Simulation summary

As2Te3, sheet, -0.75% uniaxial strain along a shortest lattice vector by PET-MAD-S 1.6+D3(BJ) (machine-learned potential) -> lowest zone-centre optic mode frequency (negative when imaginary) 23.12 cm-1
Ge2SnTiO6 (space group P4/mmm) by PBEsol -> heat of formation -1.56 eV atom⁻¹